DFT results

- interface of Cd0.6875Zn0.3125Se with Zn0.25Mg0.75Se0.75Te0.25, pseudomorphic on Zn0.375Cd0.625Se(001): HSE06 + spin-orbit coupling conduction-band edge of the second layer above that of the first layer 0.918 eV, valence-band edge of the first layer above that of the second layer 0.118 eV, computed band gap E_g of the first layer 1.57 eV, computed band gap E_g of the second layer 2.61 eV
- hexagonal Pt2B(0001) on top of rhombohedral LiTaO3(11-20): r²SCAN+rVV10 shortest distance across the interface 2.04 Å, interface dipole potential step ΔV 0.717 eV
- DyIr3Si2 [Imma], partner: Cu(001), face: (1 0 0): r²SCAN+rVV10 interfacial adhesion work W_adh with Cu(001) at the r²SCAN+rVV10 level 3.62 J/m2, W_ad/W_coh with Cu(001) (r²SCAN+rVV10) 0.89
- Fd-3m Si(110) on Pnma GeSe(001): r²SCAN+rVV10 W_sep 1.35 J/m2, shortest distance across the interface 2.35 Å, interface dipole potential step ΔV 0.667 eV
- F-43m CdSe(110) on Aea2 Si2CN4(100): r²SCAN+rVV10 W_sep 0.511 J/m2, shortest distance across the interface 2.21 Å, interface dipole potential step ΔV 0.203 eV
- PtRh on amorphous Al2O3: r²SCAN with HSE06 band edges (remark: a learned potential made the glass; doubtful) hole barrier height 3.34 eV
- cubic Sc3InN(100) on top of cubic KCl(100), lattice match 2: r²SCAN+rVV10 shortest distance across the interface 2.96 Å, interface dipole potential step ΔV 1.83 eV
- hexagonal Zr3Al3C5(0001) on top of orthorhombic LaInO3(110): r²SCAN+rVV10 shortest distance across the interface 1.74 Å, interface dipole potential step ΔV -0.594 eV
- Fm-3m NaCl(100) on Pm-3m PbTiO3(100), fit 2: r²SCAN+rVV10 W_sep 0.386 J/m2, shortest distance across the interface 2.53 Å, interface dipole potential step ΔV -0.0797 eV
- interface of Cd0.625Zn0.375Se with Mg0.5Zn0.5Se, pseudomorphic on Mg0.5Zn0.5Se(001): HSE06 + spin-orbit coupling conduction-band edge of the second layer above that of the first layer 0.793 eV, valence-band edge of the first layer above that of the second layer 0.479 eV, computed band gap E_g of the first layer 1.59 eV, computed band gap E_g of the second layer 2.86 eV
- fluorite-type NiSi2(110) deposited on triclinic In4Sn3O12(001), lattice match 2: r²SCAN+rVV10 with HSE06 band edges (remark: this method failed a lab check: a barrier's change between two metals on one substrate) electron barrier height -0.338 eV, hole barrier height 3.12 eV
- Ta4NiP [P4/nbm], partner: Cu(111): DFT-r2SCAN r2SCAN work of adhesion to Cu(111) 3.56 J/m2, r2SCAN wetting ratio with Cu(111) 1.14
- PtSi on Si(110): r²SCAN with HSE06 band edges electron barrier height 0.709 eV, hole barrier height 0.410 eV [observed: PtSi on Si: Schottky barrier for electrons 0.85 eV (n-type Si, clean contact before reaction with Al), Schottky barrier for holes 0.2 eV (p-type)]
- cubic ZrO2(111) covered by tetragonal HfO2(101): r²SCAN+rVV10 with HSE06 band edges valence-band edge of the film above that of the substrate -0.322 eV, conduction-band edge of the film above that of the substrate 0.987 eV
- Sr/ZnS(110) interface: r²SCAN with HSE06 band edges (remark: this method failed a lab check: a barrier's change between two contacts on one III–V crystal; this method failed a lab check: a barrier's change between two nitrides or other such compounds on Si or Ge) electron barrier height 0.694 eV, hole barrier height 2.66 eV
- Fm-3m CaF2(110) on I4/mcm AgAuF4(110), fit 2: r²SCAN+rVV10 with HSE06 band edges valence-band edge of the film above that of the substrate -1.79 eV, conduction-band edge of the film above that of the substrate 5.40 eV
- tetragonal Ca4Sb2O(001) covered by trigonal SiO2(01-11): r²SCAN+rVV10 with HSE06 band edges valence-band edge of the film above that of the substrate -4.96 eV, conduction-band edge of the film above that of the substrate 1.54 eV
- P63mc GaN(10-10) on P21 Te2O5(001): r²SCAN+rVV10 with HSE06 band edges valence-band edge of the film above that of the substrate 1.13 eV, conduction-band edge of the film above that of the substrate 0.997 eV
- Fm-3m LaS(100) on Fm-3m NdSb(100): r²SCAN+rVV10 W_sep 0.896 J/m2, shortest distance across the interface 3.26 Å, contact potential difference (CPD) -1.91 eV
- monolayer MoSe2/NiSi2(111): r²SCAN+rVV10 with HSE06 band edges (remark: this method failed a lab check: a barrier's change between two contacts, against spectra) electron barrier height 0.710 eV, hole barrier height 1.09 eV
- Ta2Ni3Be [P63/mmc]: DFT-r2SCAN (remark: the magnetic order is undecided) magnetic moment per atom 0.20 μ_B/atom
- rhombohedral CuFeO2(11-20) on top of hexagonal BeO(10-10): r²SCAN+rVV10 W_sep 0.893 J/m2, shortest distance across the interface 1.66 Å, interface dipole potential step ΔV -0.166 eV
- rock-salt KF(100) on top of β-In2S3(001): r²SCAN+rVV10 W_sep 0.481 J/m2, shortest distance across the interface 2.29 Å, interface dipole potential step ΔV -3.33 eV
- AlIr gate electrode on amorphous Al2O3: DFT-r2SCAN (remark: a learned potential made the glass) vacuum work function of the separated metal slab 4.27 eV, W_sep (unrelaxed) 2.02 J/m2
- ZnCr4AsS4 [P3m1]: DFT-r2SCAN formation enthalpy -0.74 eV per atom
- tetragonal TiSb2(101) deposited on monoclinic ZrO2(110), lattice match 2: r²SCAN+rVV10 with HSE06 band edges (remark: this method failed a lab check: a barrier's change between two metals on one substrate) electron barrier height 1.06 eV, hole barrier height 4.14 eV
- tetragonal ZrO2(101) covered by trigonal MgI2(0001): r²SCAN+rVV10 with HSE06 band edges valence-band edge of the film above that of the substrate 1.34 eV, conduction-band edge of the film above that of the substrate -0.216 eV
- tetragonal PbClF(001) on top of cubic SrF2(111): r²SCAN+rVV10 W_sep 0.266 J/m2, shortest distance across the interface 2.60 Å, interface dipole potential step ΔV 0.686 eV
- LaOs on amorphous SiO2: DFT-r2SCAN (remark: a learned potential made the glass) WF_eff 3.13 eV, vacuum work function of the separated metal slab 2.55 eV, W_sep (unrelaxed) 1.96 J/m2
- P21/m HfTe3(001) on P42/mnm SnO2(100): r²SCAN+rVV10 (remark: this method failed a lab check: work of separation) W_sep 0.350 J/m2
- fcc Rh(110) on top of orthorhombic AuSn4(110): r²SCAN+rVV10 W_sep 3.65 J/m2, shortest distance across the interface 2.54 Å, contact potential difference (CPD) 0.273 eV
- tetragonal SnO(001) covered by hexagonal PbI2(0001) [4H polytype]: r²SCAN+rVV10 with HSE06 band edges valence-band edge of the film above that of the substrate -2.13 eV, conduction-band edge of the film above that of the substrate -0.169 eV